BeGaAlTe4 in I-4, neutral point defect Ga_Al, 35-atom simulation cell, with respect to the elemental phases by PBEsol => defect formation energy 0.3 eV
CaSn2Sb in P4/mmm, neutral Sn vacancy, 32-atom cell, from the pure elements by PBEsol => defect formation energy 0.5 eV